First-principles data

GGA-PBEsol predicts that Cd1 Ge2 O6 Zn1 [R3] (remark: doubtful) has a hole eff. mass (directional harmonic avg.) of 2.508 m0.
GGA-PBE gives AlIn3Ga2N6 [P1] a hole eff. mass (directional harmonic avg.) of 0.291 m0 and a formation energy referenced to the P31m phases of AlIn₅N₆ and AlGa₅N₆ of 15.01 meV per atom.
r²SCAN gives HfZr3Se7S [C2] (remark: doubtful) a hole eff. mass (directional harmonic avg.) of 0.653 m0.
r²SCAN gives Hf1 O6 Sr2 Ti1 [I4/m] (remark: doubtful) a hole eff. mass (directional harmonic avg.) of 1.818 m0.
GLLB-SC gives a sheet of WSeTe [Pnnm] (1 layer) a hole eff. mass (directional harmonic avg.) of 0.444 m0.
GGA-PBEsol gives HfZrO4 [P-4m2] (remark: doubtful) a hole eff. mass (directional harmonic avg.) of 1.259 m0.
mBJ predicts that Mg1 O6 Sn2 Zn1 [R3] has a hole eff. mass (directional harmonic avg.) of 2.507 m0.
r2SCAN+D3(BJ) gives K1 Na2 S4 Sb1 [I4̄2m] a hole eff. mass (directional harmonic avg.) of 1.131 m0.
rev-vdW-DF2 predicts that a freestanding sheet of Pt1 S2 Se2 Sn1 [P2/m] (3-layer slab) has a hole eff. mass (directional harmonic avg.) of 0.768 m0.
PBE+D3(BJ) gives Bi4 Cl1 I3 S4 [Pm] a hole eff. mass (directional harmonic avg.) of 0.611 m0 and a formation energy referenced to the Pnma phases of BiSCl and BiSI of 6.815 meV per atom.
LDA predicts that a sheet of Sb2Ge3O9 [P63/m] (2 layers) has a hole eff. mass (directional harmonic avg.) of 1.642 m0.
GGA-PBE predicts that Co2O3 [R-3c] (remark: doubtful) has a hole eff. mass (directional harmonic avg.) of 3.926 m0.
GGA-PBE gives Mg5 O10 Si2 Zn1 [C2/m] a hole eff. mass (directional harmonic avg.) of 3.663 m0.
GGA-PBE gives a freestanding sheet of S1 Se1 Si1 a hole eff. mass (directional harmonic avg.) of 0.419 m0 and an average in-plane Young's modulus of the sheet of 95.67 N/m.
PBE+rVV10L predicts that Ge2 Sb1 Sc1 Se5 [P3m1] has a hole eff. mass (directional harmonic avg.) of 0.939 m0.
LDA gives Ge1 O12 Si4 Sn1 [C2] a hole eff. mass (directional harmonic avg.) of 3.465 m0.
GGA-PBEsol gives Cs2InAlBr2Cl4 [I4/mmm] a hole eff. mass (directional harmonic avg.) of 0.798 m0 and a highest Gamma-point phonon wavenumber of the calculated cell of 331.1 cm^-1.
LDA predicts that K1 O3 Sb1 [R3̄] (remark: doubtful) has a hole eff. mass (directional harmonic avg.) of 3.638 m0.
PBE+D3(BJ) predicts that a sheet of rhombohedral SbI3 [R-3] (1 layer) has a hole eff. mass (directional harmonic avg.) of 1.263 m0.
LDA gives CaCo2S4 [Fd-3m] a hole eff. mass (directional harmonic avg.) of 1.494 m0.
GGA-PBE predicts that a freestanding sheet of ordered Sb₂Se₁.₅Te₁.₅ has a hole eff. mass (directional harmonic avg.) of 0.703 m0.
r²SCAN gives a freestanding sheet of ordered WSe₁.₅Te₀.₅ a hole eff. mass (directional harmonic avg.) of 0.432 m0.
r²SCAN gives Mg2 S3 Te3 Zn4 [Cm] a hole eff. mass (directional harmonic avg.) of 0.372 m0, a highest Gamma-point phonon wavenumber of the calculated cell of 357.9 cm^-1 and a formation energy referenced to the P3m1 phases of Mg₂STe and Zn₂STe of 7.728 meV per atom.
GGA-PBEsol gives ordered CdSe₀.₅S₀.₅ [P4̄m2] a hole eff. mass (directional harmonic avg.) of 0.198 m0, an arithmetic mean of the Voigt and Reuss shear moduli of 16.30 GPa, a Young's modulus (Voigt–Reuss–Hill average) of 44.61 GPa, a formation energy referenced to the F4̄3m phases of CdSe and CdS of 5.717 meV per atom, a polycrystalline Poisson's ratio ν (Hill average) of 0.368 and a vL (polycrystal) of 3.855 km/s.
GGA-PBE predicts that Hf1 O3 Zn1 [C2/m] (remark: doubtful) has a hole eff. mass (directional harmonic avg.) of 2.610 m0.
LDA gives a freestanding sheet of In1 S1 [C2/m] (2-layer slab) a hole eff. mass (directional harmonic avg.) of 1.195 m0.
GGA-PBE predicts that RbAlO2 [Pna21] has a hole eff. mass (directional harmonic avg.) of 1.931 m0, an arithmetic mean of the Voigt and Reuss shear moduli of 33.18 GPa and a Young's modulus (Voigt–Reuss–Hill average) of 84.54 GPa.
GGA-PBE gives Ba1 O6 Sn1 Sr1 Ti1 [I4̄] (remark: doubtful) a hole eff. mass (directional harmonic avg.) of 1.206 m0.
GGA-PBEsol gives TiSiO4 [P2] (remark: doubtful) a hole eff. mass (directional harmonic avg.) of 2.215 m0.
r2SCAN+D3(BJ) gives Mo1 S2 Te2 W1 [Cm] a hole eff. mass (directional harmonic avg.) of 1.338 m0.
GFN1-xTB (tight binding) predicts that Ag5Cl3Br2 [Immm] has a hole eff. mass (directional harmonic avg.) of 1.004 m0, an arithmetic mean of the Voigt and Reuss shear moduli of 8.35 GPa, a Young's modulus (Voigt–Reuss–Hill average) of 23.89 GPa, a highest Gamma-point phonon wavenumber of the calculated cell of 194.6 cm^-1, a polycrystalline Poisson's ratio ν (Hill average) of 0.431 and a vL (polycrystal) of 3.448 km/s.
LDA predicts that Al1 Ga1 In1 N3 [P2₁] has a hole eff. mass (directional harmonic avg.) of 0.488 m0.